Relaxed structures from a DFT study of Ge on Hf's site near the interface of amorphous HfO2 on amorphous InGaZn4O7

They can include metastable forms and reference structures, such as a clean host or a free molecule. Learned potentials proposed many of the starting structures, and made any amorphous part.

A periodic cell (Ga11GeHf39In11O157Zn44), relaxed in HSE06:
263
Lattice="11 0 0 0 11 0 0 0 26.5684" pbc="T T T"
O 4.388 8.616 0.119
O 10.951 7.11 0.54
O 2.949 6.48 0.651
In 1.478 2.505 0.851
O 6.77 8.955 0.908
O 9.716 9.487 0.881
Zn 7.348 7.09 1.107
Zn 0.154 10.783 1.053
O 6.171 5.534 1.316
Zn 5.909 1.782 1.427
Zn 2.867 8.366 1.437
O 1.872 9.965 1.446
O 1.304 4.467 1.455
O 5.17 10.97 1.506
In 7.985 10.486 1.579
O 10.869 1.575 2.018
Zn 4.421 6.01 1.965
Zn 3.326 0.059 2.15
Zn 10.156 7.901 2.18
O 7.819 1.412 2.288
O 2.632 1.857 2.469
Zn 5.544 9.137 2.501
O 5.393 3.222 2.579
O 8.891 4.096 2.693
Zn 6.913 4.353 2.707
Ga 9.303 2.337 2.774
O 8.427 7.218 2.783
O 4.239 7.797 2.863
Zn 1.48 5.155 3.206
O 3.461 5.411 3.612
O 0.114 6.475 3.646
O 7.054 9.934 3.572
Zn 0.99 1.828 3.715
In 3.744 3.196 3.741
O 10.268 9.146 3.91
O 3.99 10.553 3.994
In 9.034 5.684 4.127
Zn 5.784 0.206 4.392
O 1.734 3.516 4.423
O 9.964 1.844 4.504
Zn 8.226 8.678 4.477
O 7.086 4.847 4.63
Ga 3.642 7.044 4.58
O 2.193 8.322 4.587
Ga 0.403 7.918 4.757
Zn 10.15 10.908 4.751
O 5.027 2.052 5.034
O 1.28 0.272 5.073
Ga 2.747 10.009 5.163
Zn 6.384 3.329 5.509
O 8.263 7.158 5.674
O 5.054 7.36 5.703
Zn 1.037 4.666 5.907
O 10.034 4.928 5.852
Zn 9.57 3.028 6.104
Zn 6.518 6.109 6.091
O 8.887 10.335 6.106
O 2.372 6.054 6.291
O 6.019 10.82 6.374
O 0.06 7.868 6.547
Ga 1.192 1.321 6.629
O 7.777 2.377 6.737
Zn 4.697 1.285 6.776
Zn 5.372 8.954 6.767
Ga 7.698 0.462 6.942
O 0.483 2.972 6.899
O 5.35 4.475 6.902
O 3.327 9.468 6.863
O 2.864 1.085 7.344
In 9.448 6.533 7.325
Zn 10.235 9.513 7.378
Zn 3.699 5.269 7.491
Zn 1.991 7.625 7.523
O 0.039 0.312 7.645
O 7.611 5.499 8.007
In 6.56 3.637 8.449
O 6.35 8.322 8.385
Ga 2.672 10.427 8.438
O 5.233 1.989 8.525
O 7.678 0.232 8.749
Zn 0.623 3.833 8.703
O 10.629 5.494 8.725
O 1.392 9.092 8.7
O 9.407 8.337 8.752
O 2.594 4.119 8.898
O 3.496 6.891 8.885
Zn 3.31 2.321 9.21
Ga 0.199 0.886 9.396
Zn 4.644 8.368 9.492
In 6.738 6.447 9.629
O 4.155 10.24 9.606
Zn 5.709 0.489 9.66
O 2.009 0.757 9.724
O 10.598 2.549 9.754
In 7.761 9.329 9.802
O 5.348 4.879 10.044
In 0.002 8.889 10.293
O 10.075 10.807 10.317
Zn 8.266 1.341 10.397
O 7.337 3.092 10.429
In 3.304 5.474 10.434
Ga 10.267 5.841 10.461
O 8.425 6.062 10.903
O 6.079 7.982 10.884
O 0.543 7.017 11.02
O 4.025 2.087 11.057
O 6.935 10.955 11.101
Zn 5.531 3.319 11.38
O 8.965 8.809 11.509
In 3.108 0.047 11.56
Zn 8.428 4.206 11.645
Zn 10.813 2.552 11.723
O 10.431 4.48 11.741
O 1.583 9.617 11.693
O 2.294 4.623 12.08
O 3.778 6.837 12.127
Zn 2.114 7.86 12.062
Zn 9.451 10.598 12.189
O 9.096 1.596 12.274
O 1.195 1.469 12.449
Zn 2.689 2.706 12.453
Zn 8.307 7.325 12.546
O 4.627 9.77 12.542
Ga 5.172 7.997 12.568
Zn 6.297 10.802 12.916
Zn 0.598 5.432 13.044
O 5.12 4.019 13.198
O 3.758 0.998 13.497
O 6.527 7.047 13.463
O 8.194 4.101 13.589
Zn 3.513 5.215 13.574
O 1.401 7.174 13.72
O 6.509 1.633 13.774
Ga 8.248 2.257 13.813
Zn 0.898 0.211 13.889
O 9.615 6.615 13.883
O 10.215 10.037 13.862
Zn 6.491 5.075 14.045
Zn 10.756 8.176 14.241
O 7.137 9.619 14.294
O 2.834 3.259 14.431
Zn 4.041 10.339 14.595
Hf 4.796 2.277 14.68
O 0.12 4.183 14.737
O 4.501 8.334 14.744
O 2.081 9.944 14.937
O 9.184 1.474 15.162
Ge 1.344 3.035 15.345
Hf 2.541 7.836 15.343
Hf 9.347 5.245 15.367
O 3.12 5.896 15.393
Hf 8.733 10.353 15.36
Hf 6.532 7.892 15.514
O 0.927 1.361 15.555
O 7.338 5.942 15.65
O 5.157 3.873 15.994
O 4.795 0.771 16.059
O 0.632 7.925 16.087
O 8.495 8.393 16.115
O 8.242 3.783 16.237
O 10.333 10.077 16.543
O 7.576 0.411 16.645
O 1.906 3.587 16.922
Hf 1.335 10.386 16.905
O 5.301 6.529 16.996
O 5.891 9.099 17.032
Hf 3.543 4.892 17.11
O 9.839 6.063 17.129
Hf 8.771 2.069 17.186
O 2.879 8.845 17.153
Hf 6.65 4.702 17.375
Hf 10.14 8.081 17.426
Hf 5.846 0.1 17.692
O 1.952 0.853 18.028
O 10.262 3.55 18.055
Hf 4.468 7.985 18.166
O 10.139 1.05 18.325
O 7.255 2.821 18.289
O 3.019 6.328 18.41
O 4.919 4.277 18.505
Hf 0.888 2.406 18.586
O 0.426 9.401 18.573
O 7.683 5.828 18.73
O 8.813 8.679 18.926
O 4.678 9.925 18.951
O 7.426 0.25 19.091
O 5.087 1.519 19.233
Hf 9.554 5.143 19.205
O 0.301 6.875 19.342
O 2.281 3.828 19.352
Hf 9.308 10.638 19.596
O 5.622 7.478 19.817
Hf 4.173 3.258 20.095
Hf 1.816 5.697 20.165
Hf 7.174 1.997 20.315
O 8.637 3.642 20.349
Hf 7.66 7.728 20.295
Hf 1.048 8.79 20.365
O 0.58 2.01 20.538
O 2.369 10.346 20.56
Hf 4.338 10.99 20.572
O 10.913 4.7 20.75
O 2.687 7.602 20.746
O 8.942 1.136 20.867
O 8.957 6.42 20.935
O 10.844 10.342 21.036
O 5.885 3.425 21.12
O 3.315 1.685 21.182
O 3.599 5.055 21.22
O 8.328 9.525 21.288
O 6.126 0.547 21.463
Hf 9.955 2.755 21.6
Hf 4.689 7.363 21.669
Hf 1.562 0.738 21.851
O 4.7 9.444 21.881
O 10.947 7.982 22.052
O 6.697 7.991 22.156
O 1.389 5.913 22.333
Hf 10.194 5.919 22.493
O 7.872 2.562 22.666
O 5.765 5.89 22.652
Hf 6.574 10.048 22.721
Hf 9.889 9.86 22.86
O 10.827 1.163 22.95
O 1.739 3.246 22.966
Hf 6.538 4.072 22.982
O 1.577 9.743 22.999
O 10.299 3.958 23.209
Hf 2.956 4.675 23.158
O 8.276 5.492 23.446
O 3.581 7.263 23.368
Hf 1.557 7.718 23.419
O 4.621 3.484 23.637
O 8.278 10.883 23.553
O 2.36 0.985 23.784
O 8.847 8.257 23.772
Hf 7.104 7.085 24.097
O 5.732 0.594 24.238
Hf 0.537 2.474 24.496
O 10.976 6.741 24.459
O 6.061 8.896 24.497
Hf 7.756 1.494 24.663
O 10.763 9.689 24.755
Hf 4.059 1.879 24.858
Zn 9.134 4.133 24.902
O 2.469 5.663 24.869
O 7.179 3.568 24.968
Hf 1.831 10.434 25.006
O 9.539 2.1 25.107
O 2.153 8.413 25.242
O 5.598 6.12 25.255
Hf 3.904 7.157 25.471
O 2.396 2.901 25.593
Hf 9.857 8.096 25.642
O 3.664 0.023 25.749
O 10.985 4.111 25.733
O 8.193 7.006 25.903
O 0.815 0.888 26.048
Hf 5.56 10.179 26.068
O 7.297 0.369 26.31
Zn 5.906 4.396 26.264
O 5.115 2.592 26.371
Hf 1.095 5.637 26.401

A periodic cell (Ga11GeHf39In11O157Zn44), relaxed in HSE06:
263
Lattice="11 0 0 0 11 0 0 0 26.5684" pbc="T T T"
O 4.4 8.624 0.157
O 10.98 7.116 0.558
O 2.964 6.493 0.656
In 1.474 2.521 0.83
O 6.79 8.961 0.913
O 9.729 9.493 0.883
Zn 0.175 10.787 1.031
Zn 7.353 7.091 1.105
O 6.173 5.54 1.321
Zn 5.915 1.785 1.424
Zn 2.86 8.37 1.439
O 1.333 4.479 1.457
O 1.86 9.958 1.519
O 5.166 10.975 1.525
In 8.001 10.496 1.577
O 10.866 1.587 2.002
Zn 4.421 6.009 1.965
Zn 3.321 0.066 2.162
Zn 10.171 7.911 2.183
O 7.817 1.418 2.296
O 2.623 1.867 2.459
Zn 5.548 9.144 2.484
O 5.389 3.225 2.581
O 8.886 4.106 2.689
Zn 6.909 4.356 2.705
Ga 9.303 2.347 2.759
O 8.433 7.227 2.785
O 4.252 7.803 2.865
Zn 1.475 5.16 3.212
O 3.456 5.421 3.621
O 7.051 9.942 3.572
Zn 0.985 1.833 3.701
In 3.73 3.203 3.729
O 0.105 6.47 3.667
O 10.261 9.14 3.92
O 3.972 10.559 4.013
In 9.029 5.686 4.125
Zn 5.769 0.205 4.384
O 1.723 3.516 4.429
Zn 8.211 8.655 4.431
O 9.954 1.851 4.491
O 7.074 4.859 4.629
Ga 3.653 7.069 4.554
O 2.186 8.316 4.589
Zn 10.134 10.914 4.719
Ga 0.397 7.914 4.774
O 5.008 2.055 5.026
O 1.257 0.276 5.07
Ga 2.718 10.009 5.163
Zn 6.354 3.342 5.491
O 8.253 7.169 5.67
O 5.031 7.363 5.72
Zn 1.01 4.649 5.914
O 10.008 4.927 5.86
Zn 9.539 3.027 6.086
Zn 6.505 6.118 6.091
O 8.877 10.385 6.096
O 2.309 6.041 6.33
O 5.988 10.827 6.378
Ga 1.167 1.31 6.631
O 0.045 7.894 6.566
O 7.744 2.393 6.727
Zn 4.656 1.294 6.761
Zn 5.332 8.967 6.767
Ga 7.665 0.485 6.92
O 0.434 2.948 6.903
O 5.317 4.476 6.891
O 3.278 9.474 6.872
In 9.428 6.533 7.319
O 2.837 1.097 7.359
Zn 10.162 9.526 7.35
Zn 3.667 5.266 7.479
Zn 1.95 7.602 7.559
O 0.101 0.242 7.685
O 7.577 5.511 7.987
In 6.521 3.644 8.434
O 6.311 8.329 8.383
Ga 2.633 10.421 8.443
O 5.201 1.993 8.515
O 7.676 0.238 8.728
Zn 0.583 3.829 8.701
O 10.617 5.513 8.728
O 9.368 8.346 8.735
O 1.443 9.03 8.825
O 2.552 4.11 8.896
O 3.485 6.869 8.889
Zn 3.278 2.322 9.209
Ga 0.201 0.877 9.425
Zn 4.605 8.353 9.497
Zn 5.716 0.482 9.596
In 6.691 6.441 9.613
O 4.155 10.24 9.585
O 10.573 2.535 9.75
O 2.008 0.742 9.752
In 7.703 9.322 9.786
O 5.313 4.873 10.043
Zn 8.225 1.368 10.346
In 10.918 8.877 10.277
O 10.087 10.793 10.339
O 7.289 3.111 10.402
In 3.274 5.446 10.428
Ga 10.227 5.85 10.46
O 8.386 6.08 10.875
O 6.052 7.965 10.886
O 3.96 2.116 11.072
O 0.49 7.045 11.054
O 6.901 10.956 11.071
Zn 5.489 3.309 11.384
In 3.224 0.062 11.51
O 8.896 8.816 11.481
Zn 8.366 4.237 11.628
Zn 10.742 2.556 11.736
O 10.384 4.491 11.728
O 1.597 9.72 11.831
Zn 2.093 7.908 12.025
O 2.257 4.614 12.094
O 3.735 6.863 12.09
O 9.008 1.602 12.191
Zn 9.338 10.615 12.175
Zn 2.587 2.675 12.536
Zn 8.225 7.338 12.525
O 4.638 9.773 12.514
O 1.07 1.503 12.554
Ga 5.147 7.996 12.574
Zn 6.289 10.802 12.906
Zn 0.578 5.486 12.998
O 5.022 4.008 13.19
O 3.719 0.989 13.481
Zn 3.493 5.254 13.512
O 6.463 7.016 13.49
Zn 0.988 10.83 13.495
O 8.107 4.104 13.551
O 6.426 1.651 13.706
Ga 8.165 2.261 13.736
O 1.399 7.245 13.697
O 9.553 6.655 13.821
O 10.192 9.961 13.791
Zn 6.406 5.011 14.135
Zn 10.725 8.139 14.261
O 7.122 9.615 14.279
O 2.688 3.132 14.555
Zn 4.04 10.381 14.64
Hf 4.735 2.283 14.675
O 0.146 4.487 14.735
O 4.471 8.396 14.718
O 9.152 1.357 14.95
O 2.044 10.04 14.988
O 3.125 5.908 15.311
Hf 2.549 7.835 15.311
Hf 8.747 10.308 15.313
Hf 9.302 5.359 15.366
Ge 1.242 3.357 15.527
Hf 6.505 7.869 15.527
O 7.311 5.907 15.7
O 5.264 3.911 15.921
O 4.88 0.793 16.037
O 0.651 7.92 16.099
O 8.511 8.338 16.077
O 8.407 3.733 16.155
O 0.281 2.111 16.28
O 10.364 10.079 16.507
O 7.763 0.394 16.706
O 5.213 6.658 16.883
Hf 9.126 2.025 16.988
O 2.018 3.877 17.02
O 5.956 9.139 17.023
Hf 1.365 10.262 16.993
Hf 3.717 5.053 17.09
O 9.849 6.084 17.149
O 2.894 8.811 17.149
Hf 6.796 4.462 17.397
Hf 10.116 8.081 17.416
Hf 5.971 0.137 17.69
O 2.031 0.844 17.887
O 7.443 2.685 18.208
O 10.299 3.594 18.211
Hf 4.516 8.047 18.185
O 10.191 1.008 18.4
Hf 0.954 2.422 18.481
O 5.004 4.224 18.46
O 3.131 6.353 18.492
O 0.42 9.349 18.602
O 7.688 5.684 18.687
O 8.826 8.654 18.931
O 4.696 9.987 18.892
O 7.407 0.14 19.176
O 5.164 1.547 19.226
Hf 9.568 5.149 19.258
O 0.357 6.85 19.405
O 2.301 3.786 19.457
Hf 9.329 10.633 19.608
O 5.677 7.514 19.825
Hf 4.213 3.256 20.095
Hf 1.851 5.667 20.205
Hf 7.217 1.983 20.282
O 8.625 3.65 20.414
Hf 7.689 7.788 20.367
Hf 1.065 8.758 20.408
O 0.611 1.989 20.498
O 2.393 10.341 20.517
Hf 4.379 10.991 20.555
O 10.912 4.699 20.821
O 2.701 7.597 20.821
O 8.963 1.134 20.875
O 8.951 6.432 20.962
O 10.864 10.321 21.049
O 5.93 3.41 21.12
O 3.359 1.675 21.157
O 3.671 5.08 21.24
O 8.367 9.518 21.321
O 6.14 0.563 21.483
Hf 10.009 2.746 21.577
Hf 4.716 7.34 21.677
Hf 1.585 0.738 21.801
O 4.716 9.446 21.861
O 10.965 7.954 22.08
O 6.704 8.018 22.203
O 1.43 5.889 22.358
Hf 10.216 5.897 22.513
O 7.904 2.532 22.722
O 5.827 5.886 22.658
Hf 6.551 10.081 22.765
O 10.865 1.155 22.942
Hf 9.908 9.854 22.874
O 1.789 3.247 22.955
Hf 6.591 4.053 22.98
O 1.606 9.718 22.972
O 10.335 3.923 23.231
Hf 3.008 4.669 23.174
O 3.634 7.26 23.384
Hf 1.601 7.7 23.419
O 8.32 5.481 23.472
O 4.671 3.474 23.64
O 8.295 10.863 23.581
O 2.397 0.976 23.751
O 8.878 8.243 23.792
Hf 7.129 7.079 24.108
O 5.748 0.567 24.244
Hf 0.569 2.475 24.473
O 0.021 6.728 24.488
O 6.052 8.879 24.533
Hf 7.799 1.501 24.671
O 10.795 9.685 24.762
Hf 4.076 1.873 24.852
Zn 9.168 4.119 24.923
O 2.515 5.667 24.88
O 7.213 3.569 24.993
Hf 1.854 10.435 24.966
O 9.579 2.081 25.13
O 2.192 8.422 25.236
O 5.626 6.119 25.268
Hf 3.944 7.173 25.483
O 2.423 2.899 25.575
O 3.674 0.02 25.749
Hf 9.885 8.091 25.65
O 0.024 4.097 25.751
O 8.221 7.005 25.92
O 0.855 0.881 26.04
Hf 5.569 10.183 26.083
O 7.295 0.382 26.327
Zn 5.924 4.391 26.264
O 5.128 2.587 26.369
Hf 1.121 5.649 26.395

A periodic cell (Ga11GeHf39In11O157Zn44, charge +1, net moment 1 μB), relaxed in HSE06:
263
Lattice="11 0 0 0 11 0 0 0 26.5684" pbc="T T T"
O 4.399 8.59 0.092
O 2.962 6.454 0.596
O 10.975 7.117 0.553
In 1.531 2.513 0.833
O 6.763 8.97 0.925
O 9.719 9.5 0.882
Zn 0.17 10.798 1.037
Zn 7.34 7.111 1.128
O 6.16 5.561 1.303
Zn 5.9 1.79 1.443
O 1.326 4.473 1.433
Zn 2.866 8.369 1.4
O 1.866 9.966 1.468
O 5.161 10.974 1.528
In 7.984 10.504 1.585
O 10.889 1.599 1.982
Zn 4.41 6.026 1.963
Zn 3.316 0.056 2.179
Zn 10.187 7.919 2.197
O 7.829 1.436 2.274
O 2.641 1.871 2.467
Zn 5.531 9.15 2.528
O 5.394 3.246 2.575
Ga 9.317 2.372 2.728
O 8.896 4.13 2.658
Zn 6.917 4.373 2.69
O 8.437 7.246 2.779
O 4.21 7.814 2.846
Zn 1.464 5.167 3.194
O 3.447 5.429 3.598
O 7.045 9.959 3.576
Zn 0.987 1.855 3.709
In 3.74 3.226 3.738
O 0.113 6.506 3.652
O 10.258 9.166 3.921
O 3.98 10.575 4.027
In 9.044 5.698 4.114
Zn 5.778 0.23 4.404
O 1.724 3.537 4.425
Zn 8.212 8.664 4.414
O 9.968 1.89 4.467
O 7.092 4.886 4.606
Ga 3.608 7.059 4.582
O 2.178 8.357 4.584
Zn 10.134 10.952 4.693
Ga 0.397 7.944 4.782
O 5.022 2.082 5.026
O 1.26 0.309 5.098
Ga 2.718 10.034 5.178
Zn 6.37 3.376 5.484
O 8.273 7.191 5.661
O 5.041 7.406 5.679
Zn 1.044 4.676 5.913
O 10.044 4.959 5.852
Zn 9.564 3.059 6.074
Zn 6.514 6.157 6.06
O 8.89 10.452 6.09
O 2.366 6.097 6.255
O 5.998 10.856 6.401
O 0.075 7.942 6.589
Ga 1.171 1.336 6.662
O 7.768 2.434 6.731
Zn 4.664 1.331 6.76
Zn 5.342 8.986 6.756
Ga 7.676 0.529 6.934
O 0.442 2.978 6.942
O 5.362 4.533 6.881
O 3.261 9.489 6.896
In 9.447 6.548 7.31
Zn 10.143 9.578 7.313
O 2.848 1.125 7.396
Zn 3.704 5.316 7.448
Zn 1.996 7.681 7.536
O 0.132 0.268 7.755
O 7.624 5.545 8.005
In 6.598 3.678 8.404
O 6.313 8.348 8.388
O 5.235 2.056 8.496
Ga 2.658 10.46 8.477
Zn 0.623 3.876 8.731
O 10.646 5.555 8.75
O 9.332 8.407 8.707
O 7.714 0.279 8.751
O 3.495 6.906 8.842
O 2.593 4.16 8.883
O 1.506 9.058 8.92
Zn 3.315 2.371 9.172
Ga 0.269 0.917 9.485
Zn 4.607 8.372 9.476
Zn 5.775 0.549 9.556
In 6.698 6.486 9.612
O 4.216 10.277 9.592
O 2.072 0.788 9.828
In 7.658 9.358 9.809
O 10.787 2.591 9.946
O 5.331 4.93 10.086
In 10.829 8.887 10.169
Zn 8.259 1.379 10.417
O 7.342 3.135 10.415
In 3.284 5.511 10.398
O 10.162 10.848 10.426
Ga 10.244 5.907 10.473
O 8.398 6.139 10.882
O 6.031 8.044 10.911
O 4.034 2.137 11.039
O 6.907 0.012 11.094
O 0.49 7.141 11.061
Zn 5.544 3.365 11.361
In 3.407 0.084 11.486
O 8.894 8.866 11.495
Zn 8.371 4.298 11.625
O 10.388 4.59 11.777
Zn 10.752 2.677 11.903
Zn 2.026 8.072 12.013
O 1.719 9.962 12.023
O 2.281 4.618 12.13
O 3.694 6.989 12.071
Zn 9.42 10.604 12.241
O 9.083 1.61 12.266
Zn 2.776 2.766 12.459
Zn 8.234 7.368 12.527
Ga 5.154 8.058 12.61
O 4.708 9.895 12.678
Zn 0.598 5.561 13.024
Zn 6.439 10.81 12.953
O 4.964 4.001 13.192
O 0.958 2.014 13.396
Zn 3.569 5.412 13.411
O 3.55 1.21 13.496
O 8.107 4.102 13.55
O 6.469 7.013 13.476
Zn 1.073 10.911 13.628
O 6.417 1.654 13.749
O 1.388 7.307 13.679
Ga 8.16 2.256 13.777
O 9.565 6.678 13.829
O 10.264 10.018 13.886
Zn 6.397 5.006 14.114
Zn 10.713 8.155 14.32
O 7.21 9.589 14.314
Zn 4.091 10.381 14.643
Hf 4.727 2.291 14.737
O 0.139 4.386 14.663
O 4.517 8.358 14.709
O 9.121 1.367 15.029
Ge 1.06 2.909 14.994
O 2.127 10.052 15.058
O 3.151 5.943 15.228
O 2.786 3.249 15.251
Hf 9.313 5.281 15.28
Hf 2.578 7.855 15.273
Hf 8.803 10.281 15.416
Hf 6.574 7.855 15.521
O 7.338 5.915 15.664
O 5.349 3.925 15.872
O 4.87 0.71 16.003
O 8.331 3.729 16.143
O 0.688 7.911 16.126
O 8.533 8.315 16.133
O 0.314 2.059 16.299
O 10.387 9.995 16.639
O 7.71 0.354 16.74
Hf 3.724 4.923 16.872
O 5.259 6.516 16.916
Hf 8.987 2.052 17.046
O 9.824 5.991 17.047
Hf 1.386 10.11 17.047
O 2.942 8.707 17.139
O 5.932 9.04 17.057
Hf 6.79 4.597 17.389
Hf 10.178 7.933 17.503
Hf 5.921 0.035 17.698
O 2.234 3.659 17.72
O 1.991 0.676 17.986
O 7.413 2.76 18.24
O 10.233 3.514 18.184
Hf 4.498 7.916 18.192
O 10.104 0.939 18.396
O 4.991 4.225 18.38
O 3.068 6.2 18.383
Hf 0.79 2.187 18.46
O 7.709 5.798 18.712
O 0.557 9.162 18.701
O 4.657 9.907 18.938
O 8.841 8.623 18.95
O 7.352 0.137 19.191
O 5.149 1.51 19.168
O 2.189 3.76 19.162
Hf 9.584 5.105 19.228
O 0.171 6.624 19.161
Hf 9.236 10.583 19.656
O 5.646 7.446 19.835
Hf 4.268 3.261 20.009
Hf 1.787 5.763 20.08
Hf 7.207 1.998 20.29
Hf 7.671 7.709 20.332
O 8.608 3.654 20.431
Hf 4.389 0.04 20.547
O 0.558 2.014 20.502
Hf 1.148 8.949 20.576
O 2.41 10.468 20.635
O 2.707 7.577 20.664
O 10.912 4.682 20.817
O 8.928 1.142 20.888
O 8.943 6.4 20.966
O 3.355 1.772 21.082
O 5.904 3.444 21.065
O 3.412 4.821 21.132
O 10.809 10.387 21.061
O 8.323 9.511 21.323
O 6.122 0.606 21.495
Hf 9.96 2.76 21.602
Hf 4.708 7.437 21.697
Hf 1.6 0.909 21.877
O 4.736 9.491 21.856
O 10.957 7.937 22.051
O 6.701 7.997 22.194
O 1.407 5.9 22.318
O 5.683 5.87 22.548
Hf 10.182 5.895 22.498
O 7.83 2.567 22.706
Hf 6.588 10.079 22.737
O 1.645 3.068 22.884
O 1.529 9.665 22.947
Hf 9.919 9.887 22.909
O 10.838 1.133 23.006
Hf 6.513 4.093 22.978
Hf 2.851 4.533 23.098
O 10.263 3.946 23.25
O 8.234 5.508 23.443
O 3.583 7.375 23.36
Hf 1.535 7.65 23.477
O 4.583 3.467 23.6
O 8.293 10.91 23.566
O 2.538 0.876 23.715
O 8.863 8.288 23.811
Hf 7.129 7.118 24.134
O 5.729 0.603 24.25
O 10.948 6.715 24.489
O 6.081 8.926 24.502
Hf 0.435 2.478 24.554
Hf 7.722 1.516 24.672
O 2.436 5.679 24.77
O 10.792 9.695 24.784
Hf 4.079 1.861 24.861
Zn 9.085 4.171 24.936
O 7.149 3.592 24.977
Hf 1.864 10.423 24.963
O 9.498 2.109 25.178
O 5.612 6.112 25.203
O 2.145 8.413 25.269
Hf 3.916 7.142 25.437
O 2.36 2.923 25.502
Hf 9.864 8.117 25.683
O 3.658 0.031 25.799
O 10.943 4.133 25.751
O 8.199 7.021 25.926
O 0.844 0.89 26.007
Hf 5.554 10.179 26.097
O 7.279 0.378 26.319
Zn 5.893 4.406 26.284
O 5.092 2.607 26.386
Hf 1.101 5.648 26.381
